{"compound": "SnF3", "space_group": "Fm-3m", "method": "HSE", "theoretical minimum direct band gap [eV]": 4.62}
{"compound": "CuSCN", "space_group": "P63mc", "method": "r²SCAN", "ρ [g/cm^3]": 2.98, "atomization energy per atom [eV atom⁻¹]": 4.68, "measured": "CuSCN (orthorhombic, Pbca): density 2.98 g/cm³"}